Calculated properties

According to evGW0, orthorhombic CsNbB₂O₆ (Pmn2₁) (on the r2SCAN structure) has a calculated band gap of 6.19 eV.